{"formula": "trigonal InGa2Al3As6", "sg": "P3m1", "xc": "PBEsol", "lowest optical phonon at the zone centre (negative if imaginary) [cm⁻¹]": 34.02, "mean lattice thermal conductivity at 300 K [W/(m K)]": 18.69, "lattice thermal conductivity across the c axis at 300 K [W/(m K)]": 22.39, "mean lattice thermal conductivity at 300 K with a single isotope of each element [W/(m K)]": 18.83}